Computed values

Q: What does rev-vdW-DF2 give for full-Heusler ScPd2Sn (+3% uniaxial deformation along [001], cell otherwise fixed)?
A: The density of states within about 0.2 eV of the Fermi energy is 0.526 states/eV per atom, the Fermi velocity averaged over the Fermi surface is 4.795 10⁵ m/s, the strain energy per atom is 6.655 meV per atom and the tension-positive uniaxial stress is 3.791 GPa.

Task: estimate the optB86b-vdW result for TiVGe in Ima2.
Answer: density of states within about 0.2 eV of the Fermi energy 0.854 states/eV per atom

Task: estimate the optB86b-vdW result for Al5As2Sb3 in R-3m (-3% equibiaxial strain in (11-20)).
Answer: density of states within about 0.2 eV of the Fermi energy 0.426 states/eV per atom and ⟨σ∥⟩ (tension positive) -3.554 GPa

Q: What does r²SCAN give for Mg2Pd2Al in Immm?
A: The density of states within about 0.2 eV of the Fermi energy is 0.358 states/eV per atom.

Task: estimate the LDA result for Ga4Sb3As in P3m1.
Answer: density of states within about 0.2 eV of the Fermi energy 0.036 states/eV per atom

Q: What does HSE06 give for MgCdZn2 in I-4m2?
A: The density of states within about 0.2 eV of the Fermi energy is 0.276 states/eV per atom and the Fermi velocity averaged over the Fermi surface is 13.44 10⁵ m/s.

Task: estimate the mBEEF result for CsWBr6 in R-3m (+1.5% equibiaxial strain in (0001)).
Answer: density of states within about 0.2 eV of the Fermi energy 1.490 states/eV per atom, strain energy per atom 0.762 meV per atom and ⟨σ∥⟩ (tension positive) 0.292 GPa

Q: What does optB88-vdW give for AgZrSe2 in P-3m1?
A: The density of states within about 0.2 eV of the Fermi energy is 0.482 states/eV per atom, the Fermi velocity averaged over the Fermi surface is 4.451 10⁵ m/s, the isotropic shear modulus μ (Hill approximation) is 21.95 GPa, the aggregate Young's modulus Y (VRH) is 59.77 GPa, the elastic modulus C11 is 106.8 GPa and the elastic modulus C12 is 52.27 GPa.

Task: estimate the r²SCAN result for AgZn2Al in I-4m2.
Answer: density of states within about 0.2 eV of the Fermi energy 0.294 states/eV per atom, Fermi velocity averaged over the Fermi surface 12.05 10⁵ m/s, Drude ħω_p (rms average over x, y and z) 9.071 eV, in-plane Drude plasma frequency 9.425 eV, intraband plasma energy for polarisation parallel to the c axis 8.316 eV and ρ0λ averaged over transport directions 7.911 10⁻¹⁶ Ω m²

Q: What does r²SCAN give for ScAuAg2 in P4mm?
A: The density of states within about 0.2 eV of the Fermi energy is 0.416 states/eV per atom, the Fermi velocity averaged over the Fermi surface is 5.920 10⁵ m/s, the Drude ħω_p (rms average over x, y and z) is 5.093 eV, the in-plane Drude plasma frequency is 4.611 eV, the intraband plasma energy for polarisation parallel to the c axis is 5.940 eV and the ρ0λ averaged over transport directions is 13.03 10⁻¹⁶ Ω m².

Task: estimate the HSE06 result for Ti3B2 in P4/mbm.
Answer: density of states within about 0.2 eV of the Fermi energy 0.836 states/eV per atom

Task: estimate the WC result for Y2SbO2 in I4/mmm (lattice parameters set to Y2BiO2 values).
Answer: density of states within about 0.2 eV of the Fermi energy 0.137 states/eV per atom